DFT results

DD-r2SCAN predicts that Re on Si's site in alpha-quartz SiO2 (P3221) (in its lowest form at each charge) (remark: the supercell may bias an open shell's anisotropy; not checked against measurements) has a lowest principal value of the defect elastic dipole, q = +1, Fermi energy at the valence-band maximum (expansion positive) of -1.4 eV, a second-largest principal value of the elastic dipole tensor Pij at q = +1 with the Fermi level at the valence band edge (positive sign for expansion) of 2.2 eV and a largest principal value of the elastic dipole tensor in charge state +1 with the Fermi level at the VBM (positive for lattice expansion) of 3.2 eV.

PBEsol on HSE06 geometries gives a substitutional Zn atom adjacent to a substitutional As atom (ZnSi–AsSi) in c-Si (charge 0, spin 1/2, about Cs symmetry, nucleus: As with 3 Si at 2.39 Å and 1 Zn at 2.45 Å, part of the defect, 3.93 Å from the atom with the most spin) a ⁷⁵As nuclear quadrupole coupling constant of -93.7 MHz and a spin-up minus spin-down electron count in the atom's Voronoi cell of 0.006 electrons.

HSE06 on r2SCAN geometries gives an O atom (bonded to 2 In and 2 Zn; 2.80 Å from the defect) at an O vacancy holding two H (charge 0; as two H on metals; the missing O was bonded to 2 In and 1 Zn; nearest metals In at 2.0 Å, In at 2.1 Å, Zn at 2.2 Å, Ga at 2.9 Å and Zn at 3.3 Å) in a-InGaZnO₄ obtained at a quenching rate of 3 K ps⁻¹ (remark: such values missed their lab check; a learned potential made the glass) a ¹⁷O quadrupole coupling C_Q (eQV_zz/h) of -2.76 MHz.

r2SCAN+rVV10 predicts that a Hf atom (in C6H18HfN3; bonded to 3 N, and to 3 Ru of the surface) of the adsorbed product of the step Hf(NMe2)4 → Hf(NMe2)3* + NMe2* on adsorbate-free Ru (0001) facet (areal coverage of 0.99 per square nanometer) (remark: the product may have lower forms) has a smallest bond length d(Hf–N) of 2.05 Å, a largest bond length d(Hf–N) of 2.13 Å, a closest Hf–Ru contact distance to the surface of 2.61 Å, a longest Hf–Ru(surf) bond length of 2.87 Å and a height relative to the topmost heavy atom of the surface before adsorption of 2.3 Å.